Within ωB97M-V//PBE0-D3(BJ), the gas-phase reaction CoCl2(tmeda) + HF → CoFCl(tmeda) + HCl (tmeda: tetramethylethylenediamine) (remark: not checked against measurements) is found to have a reaction enthalpy at 298 K of 49.2 kJ/mol, a Gibbs energy of reaction at 298 K and 1 bar of 45 kJ/mol, a Gibbs energy of reaction at 500 K and 1 bar of 42 kJ/mol and a Gibbs energy of reaction at 700 K and 1 bar of 39 kJ/mol.

Within PBE0-D3(BJ)//ωB97X-D3(BJ), the gas-phase dissociative ionization e⁻ + Mo(NtBu)2Br → Mo(NtBu)Br + NtBu⁺ (rearranged) + 2 e⁻ (remark: not checked against measurements) is found to have a thermochemical threshold energy at 0 K of 10.21 eV.

Within LAK on r2SCAN geometries, an In atom (with a share of the trapped electrons; neighbours O at 2.13, 2.21, 2.29 and 2.49 Å; nearest metal In at 2.88 Å; 2.21 Å from the defect) at an O vacancy (charge 0; the missing O was bonded to 3 In and 1 Ga; nearest metals In at 1.9 Å, In at 2.2 Å, In at 2.5 Å, Ga at 3.1 Å and Ga at 3.5 Å) in a-In-Ga-O (cation ratio In:Ga = 3:1) (remark: such values missed their lab check, which had only other elements; a learned potential made the glass; it may ionize in a larger cell; includes a lasting rearrangement of the glass) is found to have a quadrupole coupling C_Q of ¹¹⁵In of -270 MHz and a field-gradient asymmetry η of 0.07.

Within r2SCAN ΔSCF, an O atom (neighbours Zn at 1.98 Å (which has 4 O), In at 2.08 Å (5 O), In at 2.13 Å (4 O), Ga at 2.32 Å (4 O); 2.23 Å from the defect) at an O vacancy (charge 0; the missing O was bonded to 1 In, 2 Ga and 1 Zn; nearest metals Ga at 1.5 Å, Ga at 1.7 Å, Zn at 2.2 Å, In at 2.4 Å and Ga at 3.5 Å) in InGaZnO$_4$ (amorphous) (remark: not checked against measurements; a learned potential made the glass) is found to have a core-level O 1s binding-energy shift (relative to its element's mean in the defect-free film) of 0.10 eV.

the loss of one Cl atom from adsorbed AlHCl$_2$ to the Al/Ni-terminated NiAl(110) surface, leaving AlHCl* and Cl* was studied in r2SCAN+rVV10//rev-vdW-DF2 (remark: the same calculation in rev-vdW-DF2 missed its lab check; no saddle was found on the path), where its energy of the proposed path's top above the adsorbed reactant equals 0.41 eV and its energy of the proposed path's top relative to the gas-phase reactant equals -1.83 eV.

Within r2SCAN+rVV10, a surface Ru atom (bonded to 9 Ru, and to Cl of the adsorbate; level with the adsorbate-free surface's top heavy atom; one of 8 alike) beside reacted MoOCl4 (split into ClMoO (on Ru) and 3 × Cl (on Ru)) on clean Ru(0001) (surface concentration Γ = 0.99 nm⁻²) (remark: other products may be lower) is found to have a shortest bond length Ru-Ru of 2.55 Å, a longest bond length Ru-Ru of 2.76 Å and a bond length Ru-Cl (to the adsorbate) of 2.47 Å.

A free-standing [100] nanowire (d = 0.8 nm) of Mo$_2$N (I4$_1$/amd) (18 atoms per unit cell, composition Mo$_{12}$N$_6$, T = 300 K, transport along the wire axis) was studied in RPBE on rescaled r2SCAN geometries (remark: not checked against measurements; partly reconstructed from the ideal cut), where its ballistic conductance equals 4.32 G₀, its ballistic conductance per cross-sectional area equals 0.652 ×10¹⁵ S/m², its ratio to the bulk's ballistic conductance per area equals 0.706 and its ratio to the bulk's conductivity (at the same constant relaxation time) equals 0.801.

A neutral Sn atom on Si's site in H-covered Si(001)-2×1, strained by −3.0% in its plane (2.22 nm² cell) was studied in HSE06-D3(BJ)//r2SCAN+rVV10 (remark: its k-points omit Γ, so the gap may be too wide), where its theoretical gap of the thin slab with its surface states (with Sn in the fourth atomic layer (between the dimer rows)) equals 1.54 eV, its highest occupied level of the slab (with Sn in the fourth atomic layer (between the dimer rows), relative to vacuum) equals -5.10 eV, its lowest unoccupied level of the slab (with Sn in the fourth atomic layer (between the dimer rows), relative to vacuum) equals -3.56 eV, its theoretical gap of the thin slab with its surface states (with Sn in the fourth atomic layer (under a dimer row)) equals 1.54 eV, its highest occupied level of the slab (with Sn in the fourth atomic layer (under a dimer row), relative to vacuum) equals -5.11 eV and its lowest unoccupied level of the slab (with Sn in the fourth atomic layer (under a dimer row), relative to vacuum) equals -3.57 eV.